crystal  symmetry  system  functional  remark  result
ZrO₂(-111) (monoclinic, hydroxylated, bridging OH at 4.5 nm⁻²)  -  O atom (bonded to C, and to Zr of the surface; accepting an H bond from O) of intact adsorbed acetylacetone (enol), at a coverage of 0.75/nm²  PBEsol ΔSCF on r2SCAN+rVV10 geometries  its lab check passed, but had no case like this; at best metastable, as a reacted form is lower; a bond of the surface opens  oxygen 1s ionisation energy referred to the adsorbate-free surface's vacuum level after calibration against a single measured line 536.06 eV; XPS chemical shift of O 1s from the substrate component 1.23 eV
pair of neutral V and Te atoms in vacuum  -  state: lowest found, energy reference: free atoms  scalar-relativistic MP2  not checked against measurements  interatomic potential at 0.4 Å 3662.1 eV; interatomic potential at 0.45 Å 2660.6 eV; interatomic potential at 0.5 Å 1966.0 eV; interatomic potential at 0.6 Å 1076.4 eV; interatomic potential at 0.7 Å 627.2 eV; interatomic potential at 0.8 Å 392.4 eV
B in place of one Ti atom 0.2 Å below the TiN(100) surface  -  boron relaxes away from the ideal site  BEEF-vdW on rescaled rev-vdW-DF2 geometries  the same calculation in rev-vdW-DF2 missed its lab check on pure metals; run without spin, though it may be magnetic  substitution energy E_sub with BH₃ gas minus 3/2 H₂ as the B reservoir and solid Ti as the Ti reservoir 2.69 eV
indium gallium zinc oxide  R3m  Ta_Zn defect, ordered approximant, 1e20 defects/cc, each with charge +3, excl. free-carrier scattering, directional avg.  PBEsol (partly with r2SCAN force constants) + T-matrix and Boltzmann transport  the same calculation in r2SCAN missed its lab check on dopants that give free carriers; the defect's scattering is probably a little low; the real, disordered material conducts heat much less well  lattice thermal conductivity at room temperature with a boundary scattering length of 20 nm 4.25 W/(m K); lattice thermal conductivity at room temperature with a boundary scattering length of 100 nm 6.57 W/(m K); lattice thermal conductivity at room temperature with a boundary scattering length of 1000 nm 10.6 W/(m K)
clean Rh(111)  -  Al atom (in C4H10AlO; bonded to O and C, and to 2 Rh of the surface) of reacted AlMe2(OiPr) (split into C4H10AlO (on Rh) and CH3 (on Rh)), at a coverage of 1.01/nm²  PBEsol ΔSCF on r2SCAN+rVV10 geometries  its lab check passed, but had no case like this; its calibration, in a metal, may not carry over; other products may be lower  binding energy Eb of the aluminum 2p3/2 level with respect to the Fermi energy after calibration to one experimental line 72.36 eV
free pair of neutral bismuth atoms  -  lowest-lying state found, classical elastic scattering, repulsive part of the interaction, vs. relative kinetic energy  scalar-relativistic PBE0  not checked against measurements  momentum-transfer cross section at 100 eV 6.56 Å²; momentum-transfer cross section at 300 eV 4.39 Å²; momentum-transfer cross section at 1000 eV 2.62 Å²; momentum-transfer cross section at 3000 eV 1.49 Å²
gaseous Ir(PF3)3  -  name: tris(trifluorophosphine)iridium  ωB97M-V//ωB97X-D3(BJ)  -  r.m.s. radius of the orbital that loses an electron on vertical ionisation 1.9 Å
gas-phase dissociation SiMe3(SH)⁺ → SiMe2(SH) + CH3⁺  -  -  ωB97M-V//ωB97X-D3(BJ)  not checked against measurements  energy change on dissociation at 0 K 4.70 eV